| Compound | Space group | Case | Functional | Remark | Result | experiment |
|---|---|---|---|---|---|---|
| ordered Nb$_{0.5}$Ta$_{0.5}$N | P$\bar{3}$m1, trigonal | lattice parameters set to HfTaN$_{2}$ values | PBE | - | N(E) within ~0.2 eV of E$_{F}$ 0.361 states/eV per atom; ⟨v$_{F}$⟩ 3.841 10⁵ m/s | - |
| In$_{2}$Te$_{3}$ | - | ultrathin sheet, +0.75% in-plane biaxial strain | r2SCAN+D3(BJ) | - | N(E) within ~0.2 eV of E$_{F}$ 0.285 states/eV per atom | - |
| Ti2Te3S | - | sheet, -1.5% biaxial strain in its plane | PBE | - | N(E) within ~0.2 eV of E$_{F}$ 0.660 states/eV per atom | - |
| CoNi$_{3}$Ge$_{2}$Si$_{2}$ | Pm, monoclinic | biaxially strained by -0.75% in the (001) plane | PBE | - | N(E) within ~0.2 eV of E$_{F}$ 0.306 states/eV per atom; strain energy E$_{s}$ 1.270 meV/atom; average in-plane stress (tensile positive) -2.051 GPa | - |
| Co3Pd | R-3m | -3% biaxial strain in the (0001) plane | LDA | - | N(E) within ~0.2 eV of E$_{F}$ 1.089 states/eV per atom; ⟨v$_{F}$⟩ 3.154 10⁵ m/s; spin polarization near E$_{F}$ -65.52 %; largest local magnetic moment (spin contribution) 1.660 μB | - |
| MnGaGe | P4/nmm, tetragonal | biaxially strained by +0.5% in the (100) plane | PBE | - | N(E) within ~0.2 eV of E$_{F}$ 0.575 states/eV per atom; largest local magnetic moment (spin contribution) 2.007 μB; strain energy E$_{s}$ 0.116 meV/atom; average in-plane stress (tensile positive) 0.601 GPa | unstrained MnGaGe (Cu2Sb type, P4/nmm): ordered moment 1.66 μB (for Mn, M(I) site) |
| GaSnAs$_{2}$ | R$\bar{3}$m, rhombohedral | at 7.5 gigapascals | PBE | - | N(E) within ~0.2 eV of E$_{F}$ 0.375 states/eV per atom | - |
| Ba$_{2}$ZrRuO$_{6}$ | P4/mmm, tetragonal | - | AM05 | not the ground state | N(E) within ~0.2 eV of E$_{F}$ 0.480 states/eV per atom; spin polarization near E$_{F}$ 3.03 %; largest local magnetic moment (spin contribution) 0.193 μB | - |
| ScBN$_{2}$ | Pmma, orthorhombic | lattice parameters set to AlBN$_{2}$ values | rVV10 | - | N(E) within ~0.2 eV of E$_{F}$ 0.182 states/eV per atom | - |
| Pb$_{2}$RuTaO$_{6}$ | Pmm2, orthorhombic | - | LAK | - | N(E) within ~0.2 eV of E$_{F}$ 0.205 states/eV per atom; spin polarization near E$_{F}$ -98.40 %; largest local magnetic moment (spin contribution) 0.754 μB | - |
| Ta2NbC3 | P-62m | on the lattice of Ta2NbN3 | rSCAN | - | N(E) within ~0.2 eV of E$_{F}$ 0.590 states/eV per atom | - |
| TiWN$_{2}$ | R$\bar{3}$m, rhombohedral | - | PBE | - | N(E) within ~0.2 eV of E$_{F}$ 0.515 states/eV per atom; ⟨v$_{F}$⟩ 6.112 10⁵ m/s | - |